{"compound": "cubic strontium fluoride", "system": "+2% biaxial strain in the (110) plane, other dimensions held", "method": "PET-OMat-S (machine-learned potential)", "frequency of the lowest Γ-point optical mode (negative values denote imaginary frequencies) [1/cm]": 171.9}
{"compound": "monoclinic MgCo3O4", "space_group": "Pm, monoclinic", "method": "PET-OMat-S (machine-learned potential)", "frequency of the lowest Γ-point optical mode (negative values denote imaginary frequencies) [1/cm]": 82.71}
{"compound": "SnGeSe2", "space_group": "Pmc21", "method": "r²SCAN+rVV10", "frequency of the lowest Γ-point optical mode (negative values denote imaginary frequencies) [1/cm]": 34.31}
{"compound": "molybdenum diselenide", "system": "two-dimensional (2D) nanosheet, on the lattice of MoS2", "method": "GGA-PBE", "frequency of the lowest Γ-point optical mode (negative values denote imaginary frequencies) [1/cm]": 162.5}
{"compound": "tungstenite (tungsten disulfide)", "space_group": "P63/mmc, hexagonal", "method": "r²SCAN+rVV10", "frequency of the lowest Γ-point optical mode (negative values denote imaginary frequencies) [1/cm]": 24.93}
{"compound": "ZrSeTe", "system": "two-dimensional (2D) nanosheet", "method": "PET-OMAD-S (machine-learned potential)", "frequency of the lowest Γ-point optical mode (negative values denote imaginary frequencies) [1/cm]": 94.88}
{"compound": "tetragonal SnSi4Ge5", "space_group": "I-4m2, tetragonal", "method": "PET-OMAD-S (machine-learned potential)", "frequency of the lowest Γ-point optical mode (negative values denote imaginary frequencies) [1/cm]": 45.53}
{"compound": "hexagonal cadmium sulfide", "space_group": "P63mc, hexagonal", "system": "on the lattice of CdSe", "method": "PBE+D4", "frequency of the lowest Γ-point optical mode (negative values denote imaginary frequencies) [1/cm]": 45.41}
{"compound": "trigonal GaAlN2", "space_group": "P3m1, trigonal", "method": "PET-OMAD-S (machine-learned potential)", "frequency of the lowest Γ-point optical mode (negative values denote imaginary frequencies) [1/cm]": 173.1}
{"compound": "rhombohedral TiInO3", "space_group": "R3c, rhombohedral", "method": "SevenNet-l3i5 (machine-learned potential)", "frequency of the lowest Γ-point optical mode (negative values denote imaginary frequencies) [1/cm]": -142.7}
{"compound": "trigonal lanthanum lutetium oxide", "space_group": "P3m1, trigonal", "system": "-2.4% biaxial strain in the (0001) plane", "method": "SevenNet-0 (machine-learned potential)", "frequency of the lowest Γ-point optical mode (negative values denote imaginary frequencies) [1/cm]": 89.15}
{"compound": "monoclinic MgCdB4C4", "space_group": "P2/m, monoclinic", "method": "SevenNet-0 (machine-learned potential)", "frequency of the lowest Γ-point optical mode (negative values denote imaginary frequencies) [1/cm]": 21.19}
{"compound": "trigonal TaTi5C4Si2", "space_group": "P-3m1, trigonal", "method": "PET-OMat-S (machine-learned potential)", "frequency of the lowest Γ-point optical mode (negative values denote imaginary frequencies) [1/cm]": 73.16}
{"compound": "TaNbP2", "space_group": "Imm2", "method": "PET-MAD-S 1.6 (machine-learned potential)", "frequency of the lowest Γ-point optical mode (negative values denote imaginary frequencies) [1/cm]": 148.5}
{"compound": "tetragonal Al2AsSb", "space_group": "P-4m2, tetragonal", "method": "PBE+D3", "frequency of the lowest Γ-point optical mode (negative values denote imaginary frequencies) [1/cm]": 79.66}
{"compound": "RuPdSi2", "space_group": "P21", "method": "SevenNet-l3i5 (machine-learned potential)", "frequency of the lowest Γ-point optical mode (negative values denote imaginary frequencies) [1/cm]": 91.85}
{"compound": "monoclinic EuZnAlP2", "space_group": "P21/m, monoclinic", "method": "SevenNet-0 (machine-learned potential)", "frequency of the lowest Γ-point optical mode (negative values denote imaginary frequencies) [1/cm]": 61.72}
{"compound": "tetragonal HfZrCN", "space_group": "P4/mmm, tetragonal", "method": "PET-OMAD-S (machine-learned potential)", "frequency of the lowest Γ-point optical mode (negative values denote imaginary frequencies) [1/cm]": 179.7}
{"compound": "coesite (silica)", "space_group": "C2/c, monoclinic", "system": "-3% biaxial strain in the (001) plane", "method": "GGA-PBEsol", "frequency of the lowest Γ-point optical mode (negative values denote imaginary frequencies) [1/cm]": 83.00}
{"compound": "molybdenum ditelluride", "system": "two-dimensional (2D) nanosheet, +1.6% uniaxial strain in its plane, at right angles to a shortest lattice vector", "method": "r²SCAN", "frequency of the lowest Γ-point optical mode (negative values denote imaginary frequencies) [1/cm]": 116.5}
{"compound": "orthorhombic NbHfO4", "space_group": "Cmmm, orthorhombic", "system": "on the lattice of NbTiO4", "method": "MACE-MPA-0 (machine-learned potential)", "frequency of the lowest Γ-point optical mode (negative values denote imaginary frequencies) [1/cm]": -101.1}
{"compound": "gamma′-trinickel aluminide", "space_group": "Pm-3m, cubic", "method": "GGA-PBEsol", "frequency of the lowest Γ-point optical mode (negative values denote imaginary frequencies) [1/cm]": 212.2}
{"compound": "cubic Ba2AgSb", "space_group": "Fm-3m, cubic", "system": "+1% biaxial strain in the (110) plane", "method": "r²SCAN", "frequency of the lowest Γ-point optical mode (negative values denote imaginary frequencies) [1/cm]": 53.26}
{"compound": "wurtzite gallium arsenide", "system": "+1% biaxial strain in the (10-10) plane", "method": "Tersoff (force field)", "frequency of the lowest Γ-point optical mode (negative values denote imaginary frequencies) [1/cm]": 93.67}